When C15 HfV2 (Fd-3m) is calculated with LDA, the density of states N(E) averaged over approximately EF ± 0.2 eV is 2.211 states/eV per atom. When Y2Co4AlGa3 (Amm2) (on the lattice of Y2Rh4AlGa3) is calculated with r2SCAN+rVV10, the density of states N(E) averaged over approximately EF ± 0.2 eV is 0.552 states/eV per atom.